Computed values

[r²SCAN] hexagonal Nb₄GeC₂S (P6̄m2, no. 187): niobium 4d occupation number per atom = 4.1, normalized first moment of the occupied Nb 4d projected density of states about EF = -3.80 eV, germanium 4s occupation number per atom = 1.4, normalized first moment of the occupied Ge 4s projected density of states about EF = -9.00 eV, germanium 4p occupation number per atom = 2.8, normalized first moment of the occupied Ge 4p projected density of states about EF = -3.10 eV
[r2SCAN+rVV10] hexagonal yttrium manganese telluride Y₆MnTe₂ (P6̄2m, no. 189): yttrium 4d occupation number per atom = 2.2, normalized first moment of the occupied Y 4d projected density of states about EF = -1.59 eV, manganese 3d occupation number per atom = 5.6, normalized first moment of the occupied Mn 3d projected density of states about EF = -2.87 eV, tellurium 5s occupation number per atom = 1.6, normalized first moment of the occupied Te 5s projected density of states about EF = -12.67 eV
[r²SCAN] tetragonal Ti₂WRh₉ intermetallic (P4/mmm, no. 123): titanium 3d occupation number per atom = 2.7, normalized first moment of the occupied Ti 3d projected density of states about EF = -2.41 eV, tungsten 5d occupation number per atom = 4.7, normalized first moment of the occupied W 5d projected density of states about EF = -3.60 eV, rhodium 4d occupation number per atom = 8.2, normalized first moment of the occupied Rh 4d projected density of states about EF = -3.01 eV
[r²SCAN] orthorhombic Y₄Mg₃Ag₁₀ intermetallic (Cmce, no. 64): yttrium 4d occupation number per atom = 2.3, normalized first moment of the occupied Y 4d projected density of states about EF = -2.12 eV, silver 4d occupation number per atom = 9.8, normalized first moment of the occupied Ag 4d projected density of states about EF = -5.23 eV
[r²SCAN] tetragonal CaGd₂S₂F₄ (I4/mmm, no. 139): gadolinium 5d occupation number per atom = 1.5, occupied Gd 5d band center relative to the valence band maximum = -3.83 eV, gadolinium 4f occupation number per atom = 7.1, occupied Gd 4f band center relative to the valence band maximum = -4.22 eV, sulfur 3p occupation number per atom = 4.7, occupied S 3p band center relative to the valence band maximum = -1.67 eV
[r2SCAN+U] triclinic Na₃Ni₃AsO₈ (P1̄, no. 2): oxygen 2p occupation number per atom = 5.1, occupied O 2p band center relative to the valence band maximum = -3.47 eV
[r²SCAN] tetragonal Y₃Pt₅Cu₂ intermetallic (P4/mbm, no. 127): yttrium 4d occupation number per atom = 2.0, normalized first moment of the occupied Y 4d projected density of states about EF = -3.04 eV, platinum 5d occupation number per atom = 9.0, normalized first moment of the occupied Pt 5d projected density of states about EF = -3.39 eV, copper 3d occupation number per atom = 9.7, normalized first moment of the occupied Cu 3d projected density of states about EF = -3.19 eV
[r²SCAN] hexagonal ThPtIn intermetallic (P6̄2m, no. 189): indium 5s occupation number per atom = 1.1, normalized first moment of the occupied In 5s projected density of states about EF = -6.00 eV, indium 5p occupation number per atom = 2.1, normalized first moment of the occupied In 5p projected density of states about EF = -2.73 eV